DFT results

With r2SCAN + Landauer transport, we obtain for the fcc Ir(111) / 6.9 Cl atoms per nm² / fcc Ir(111) junction (listed from the bottom up, close-packed rows parallel, the two leads aligned) (remark: this method missed its lab check on sharp joins of pure metals; an idealized interface) a specific resistance (resistance × area) of 0.951 fΩ m², a R̄ of 64.3 % and a Landauer conductance divided by cross-sectional area of 0.6761 ×10¹⁵ S/m².
With PBEsol + Landauer transport, we obtain for the Σ83 (735)[11-2] symmetric tilt grain boundary in CsCl-type IrAl (remark: the same calculation in r2SCAN missed its lab check on pure metals' clean boundaries; may not be converged) a specific resistance (resistance × area) of 8.05 fΩ m², a R̄ of 72.5 % and a Landauer conductance divided by cross-sectional area of 0.08996 ×10¹⁵ S/m².
Calculations on the asymmetric 48.9° grain boundary (1 -4 0)/(-10 -2 7) (Σ51) in fcc Rh with r2SCAN + Landauer transport (remark: this method missed its lab check) yield a specific resistance (resistance × area) of 0.455 fΩ m², a mean reflection coefficient for electrons arriving from the (1 $\bar{4}$ 0) grain of 52.2 %, a mean reflection coefficient for electrons arriving from the ($\bar{1}$0 $\bar{2}$ 7) grain of 51.3 % and a Landauer conductance divided by cross-sectional area of 1.136 ×10¹⁵ S/m².
With r2SCAN + Landauer transport, we obtain for the Σ73 (1 1 12)[1-10] symmetric tilt grain boundary in bcc W (remark: this method missed its lab check) a specific resistance (resistance × area) of 0.796 fΩ m², a R̄ of 41.3 % and a Landauer conductance divided by cross-sectional area of 0.5185 ×10¹⁵ S/m².
With LAK + Landauer transport, we obtain for the Σ25 (710)[001] symmetric tilt grain boundary in fcc Al (remark: the same calculation in r2SCAN missed its lab check) a specific resistance (resistance × area) of 0.285 fΩ m², a R̄ of 29.0 % and a Landauer conductance divided by cross-sectional area of 1.018 ×10¹⁵ S/m².
With LAK + Landauer transport, we obtain for the Σ67 (776)[1-10] symmetric tilt grain boundary in bcc Mo (remark: the same calculation in r2SCAN missed its lab check) a specific resistance (resistance × area) of 0.823 fΩ m², a R̄ of 48.9 % and a Landauer conductance divided by cross-sectional area of 0.5944 ×10¹⁵ S/m².
Calculations on the L12 Al3Sc(111) / 4 atomic planes of rock-salt TiN(001) / L12 Al3Sc(111) junction (listed from the bottom up, matched at 3:10:3 surface cells, strained by up to 2.3%, close-packed rows parallel, the two leads aligned) with PBEsol + Landauer transport (remark: the same calculation in r2SCAN missed its lab check on sharp joins of pure metals; an idealized interface) yield a specific resistance (resistance × area) of 4.53 fΩ m², a R̄ of 71.2 % and a Landauer conductance divided by cross-sectional area of 0.1571 ×10¹⁵ S/m².
Calculations on the asymmetric 21.8° grain boundary (1 -5 3)/(1 -17 5) (Σ21) in fcc Cu with LAK + Landauer transport (remark: the same calculation in r2SCAN missed its lab check) yield a specific resistance (resistance × area) of 0.140 fΩ m², a mean reflection coefficient for electrons arriving from the (1 $\bar{5}$ 3) grain of 14.5 %, a mean reflection coefficient for electrons arriving from the (1 $\bar{1}$7 5) grain of 13.1 % and a Landauer conductance divided by cross-sectional area of 0.9875 ×10¹⁵ S/m².